r2SCAN on HSE06 geometries gives the (Ta_{Hf}–N_{O}) defect complex in monoclinic HfO2 (P2_1/c) (charge +1, spin 1/2, on the O site with 3 Hf at a mean 2.08 Å, about C1 symmetry, nucleus: Hf with 6 O at 2.03 to 2.24 Å and 1 N at 2.22 Å, 2.22 Å from the atom with the most spin) (remark: this charge is never the stable one) a site spin magnetisation (Voronoi-cell integration) of -0.008 electrons.